Computed values

- Ag1 As3 Au4 Ba2 (P-4m2): DFT-PBEsol atomic volume 22.5 Å³ per atom
- Ge2 Hf1 O8 Ti1 (Cm): DFT (r2SCAN) atomic volume 11.6 Å³ per atom
- Al1 Cu2 In1 S3 Se1 (P1): HISS atomic volume 20.6 Å³ per atom
- Nb1 Ti1 V1 W1 (F-43m), at 1.5 gigapascals: DFT (r2SCAN) atomic volume 15.8 Å³ per atom
- Al2 Ru3 Si1 (P4/mmm): DFT-PBEsol atomic volume 12.8 Å³ per atom
- La4 O4 Pb3 Sn1 (I4mm): HSE12s+SOC atomic volume 23.9 Å³ per atom
- Ag1 Ca1 Cl1 Se1 (R-3m), ε_biax = +3% in the (0001) plane: r²SCAN+D3(BJ) atomic volume 24.1 Å³ per atom
- F1 Pd1 S2 (C222₁): DFT-PBEsol atomic volume 16.0 Å³ per atom